- SnAgAuPd2 (P3m1, No. 156): MACE-MPA-0 (machine-learned potential) shear modulus (Hill average) 22.63 GPa, Young's modulus (Hill average) 62.56 GPa, elastic constant C11 123.4 GPa, elastic constant C12 84.80 GPa, elastic constant C13 56.68 GPa, elastic constant C33 155.6 GPa
- GaTiB (P-6m2, No. 187), -0.5% (0001) biaxial strain: DFT (LDA) volume 11.6 Å³/atom
- chalcopyrite ZnSiN2, at 15 gigapascals: DFT-PBEsol (remark: without LO-TO splitting) highest zone-center phonon frequency 955 cm-1
- InSe (F-43m, No. 216): PBEsol+D3 density of states within about 0.2 eV of the Fermi level 0.558 states/eV per atom, mean Fermi velocity 5.051 10⁵ m/s
- ordered WS1.5Te0.25Se0.25 (Cm, No. 8): vdW-DF-C09 (remark: doubtful) mean electron effective mass 0.52 m_e
- TiAg2Na2Se4 (C222, No. 21): r²SCAN+rVV10 hole mass (harmonic mean over directions) 0.654 m_e
- Ba4SbICl4 (Cm): DFT-r2SCAN (remark: doubtful) hole mass (harmonic mean over directions) 1.793 m_e
- AlAgP2Se5S (P1, No. 1): rVV10 bulk modulus 32 GPa